Formula & System & Functional & Remark & Result \\
\hline
bare (010) surface of NiSi (space group Pnma, b < a and b < c) & Cl atom (in BCl2; bonded to B) of reacted BCl3 (split into BCl2 (on Ni and Si) and Cl (on Si)), coverage 0.89 per nm² & PBEsol ΔSCF on r²SCAN+rVV10 geometries & its lab check passed, but had no case like this; the thin slab distorts; the surface is metastable, as it has a lower form; other products may be lower & Cl 2p3/2 core-electron binding energy (CEBE) from EF on a scale anchored to one measured line 198.55 eV \\
hydroxylated monoclinic HfO2(-111) surface (2.3 terminal OH/nm², 2.3 bridging OH/nm²) & Cl atom (in Cl2Hf; bonded to Hf, and to Hf of the surface) of the adsorbed product of the step O-H* + O-HfCl3* → (O)2HfCl2* + HCl (earlier: HfCl4 binds at O-H and loses Cl as HCl), coverage 0.76 per nm² & PBEsol ΔSCF on r²SCAN+rVV10 geometries & its lab check passed, but had no case like this; the product may have lower forms & Cl 2p3/2 core-level binding energy (CLBE, from the surface's pre-adsorption vacuum level, aligned to one measured peak) 204.59 eV \\
amorphous Al2O3 surface at a coverage of 7.2 F atoms per nm² & Cl atom (bonded to Ti; Cl-Ti 2.25 Å) of intact adsorbed TiCl4, coverage 0.90 per nm² & r²SCAN ΔSCF on r²SCAN+rVV10 geometries & its lab check passed, but had no case like this; one small patch, and a learned potential made the glass; the surface is metastable, as it has a lower form; partly dissociated, with a bond stretched by over 18%; a bond of the surface opens & Cl 2p3/2 core-level binding energy (CLBE, from the surface's pre-adsorption vacuum level, aligned to one measured peak) 204.76 eV \\
bare Mo(110) & Cl atom (in BCl; bonded to B) of reacted BCl3 (split into BCl (on Mo) and 2 × Cl (on Mo)), coverage 0.89 per nm² & r²SCAN ΔSCF on r²SCAN+rVV10 geometries & its lab check passed, but had no case like this; other products may be lower & Cl 2p3/2 core-electron binding energy (CEBE) from EF on a scale anchored to one measured line 198.63 eV \\
SiO2(101) (α-cristobalite, single SiOH: 4.9 nm⁻²) & Cl atom (in C3H7Cl3MoO; bonded to Mo; accepting an H bond from O; one of 3 alike) of the adsorbed product of the step O-MoCl4* + iPrOH → O-MoCl3(OiPr)* + HCl (earlier: MoCl5 binds at O-H and loses Cl as HCl), coverage 0.61 per nm² & HSE06 ΔSCF on r²SCAN+rVV10 geometries & its lab check passed, but had no case like this; the product may have lower forms & Cl 2p3/2 core-level binding energy (CLBE, from the surface's pre-adsorption vacuum level, aligned to one measured peak) 204.48 eV \\
dimerized Si(100) (2×1) with a monolayer of Cl, one on each dimer atom & surface Cl atom (bonded to Hf of the adsorbate; 0.9 Å below the adsorbate-free surface's top heavy atom) beside reacted Hf(OMe)4 (turned into C4H12Cl2HfO4 (with Cl2 from the slab, on Si)), coverage 0.85 per nm² & PBEsol ΔSCF on r²SCAN+rVV10 geometries & its lab check passed, but had no case like this; other products may be lower & Cl 2p3/2 core-level binding energy (CLBE, from the surface's pre-adsorption vacuum level, aligned to one measured peak) 203.50 eV \\
gaseous aluminium monochloride (AlCl) & Cl atom (bonded to Al), isolated molecule & PBEsol ΔSCF on r²SCAN+rVV10 geometries & its lab check passed, but lacked some of these elements & Cl 2p3/2 XPS binding energy on the vacuum scale with single-line experimental calibration 205.47 eV; chemical shift ΔEb of the chlorine 2p3/2 binding energy relative to chlorine bonded to hydrogen in HCl vapour -1.92 eV \\
clean Ir(111) & Cl atom (bonded to 3 Ir of the surface) of reacted SiMe3Cl (split into C3H9Si (on Ir) and Cl (on Ir)), coverage 0.98 per nm² & PBEsol ΔSCF on r²SCAN+rVV10 geometries & its lab check passed, but had no case like this; other products may be lower & Cl 2p3/2 core-electron binding energy (CEBE) from EF on a scale anchored to one measured line 198.91 eV \\
Ru(0001), with a quarter layer of O in hcp hollows (2×2) & Cl atom (bonded to Si, and to Ru of the surface) of intact adsorbed Si(nPr)Cl3, coverage 0.99 per nm² & r²SCAN ΔSCF on r²SCAN+rVV10 geometries & its lab check passed, but had no case like this; at best metastable, as a reacted form is lower & Cl 2p3/2 core-electron binding energy (CEBE) from EF on a scale anchored to one measured line 200.01 eV \\
bare CoSi2(111), ending in a Si-Co-Si trilayer & Cl atom (bonded to Si and Co of the surface) of reacted TiCl4 (split into Cl3Ti (on Co and Si) and Cl (on Co and Si)), coverage 0.91 per nm² & r²SCAN ΔSCF on r²SCAN+rVV10 geometries & its lab check passed, but had no case like this; other products may be lower & Cl 2p3/2 core-electron binding energy (CEBE) from EF on a scale anchored to one measured line 198.92 eV \\
clean Cu(111) & Cl atom (bonded to As; one of 2 alike) of intact adsorbed AsCl3, coverage 1.14 per nm² & PBEsol ΔSCF on r²SCAN+rVV10 geometries & its lab check passed, but had no case like this; at best metastable, as a reacted form is lower & Cl 2p3/2 core-electron binding energy (CEBE) from EF on a scale anchored to one measured line 198.30 eV \\
(0001) surface of β-Si3N4 with NH2 and NH coverages of 6.0 and 6.0 nm⁻² & Cl atom (in Cl3H2NTa; bonded to Ta; one of 3 alike) of the adsorbed product of the step N-TaCl4* + NH3 → N-TaCl3(NH2)* + HCl (earlier: TaCl5 binds at N-H and loses Cl as HCl), coverage 0.67 per nm² & HSE06 ΔSCF on r²SCAN+rVV10 geometries & its lab check passed, but had no case like this; the product may have lower forms & Cl 2p3/2 core-level binding energy (CLBE, from the surface's pre-adsorption vacuum level, aligned to one measured peak) 202.46 eV \\
bare (10-10) face of AlN & Cl atom (bonded to Zr, and to Al of the surface; one of 4 alike) of intact adsorbed ZrCl4, coverage 1.08 per nm² & PBEsol ΔSCF on r²SCAN+rVV10 geometries & its lab check passed, but had no case like this & Cl 2p3/2 core-level binding energy (CLBE, from the surface's pre-adsorption vacuum level, aligned to one measured peak) 204.40 eV \\
amorphous InGaZnO4 with a surface OH density of 6.9 nm⁻² & Cl atom (bonded to Mo, and to Ga of the surface; accepting an H bond from O) of intact adsorbed MoO2Cl2, coverage 0.86 per nm² & PBEsol ΔSCF on r²SCAN+rVV10 geometries & its lab check passed, but had no case like this; one small patch, and a learned potential made the glass; the surface is metastable, as it has a lower form; partly dissociated, with a bond stretched by over 18%; at best metastable, as a reacted form is lower; a bond of the surface opens & Cl 2p3/2 core-level binding energy (CLBE, from the surface's pre-adsorption vacuum level, aligned to one measured peak) 203.57 eV \\
bare (110) face of RuAl & Cl atom (bonded to W) of intact adsorbed WCl5, coverage 1.00 per nm² & RPBE ΔSCF on r²SCAN+rVV10 geometries & its lab check passed, but had no case like this; at best metastable, as a reacted form is lower; a charge-transfer final state, so the main line may lie higher & Cl 2p3/2 core-electron binding energy (CEBE) from EF on a scale anchored to one measured line 197.41 eV \\
(-111)-oriented monoclinic ZrO2 after surface hydroxylation (4.5 × 10¹⁴ OH/cm² in bridging sites) & Cl atom (in Cl3Si; bonded to Si, and to Zr of the surface; one of 2 alike) of the adsorbed product of the step O-H* + SiCl4 → O-SiCl3* + HCl, coverage 0.75 per nm² & PBEsol ΔSCF on r²SCAN+rVV10 geometries & its lab check passed, but had no case like this; the product may have lower forms & Cl 2p3/2 core-level binding energy (CLBE, from the surface's pre-adsorption vacuum level, aligned to one measured peak) 204.99 eV \\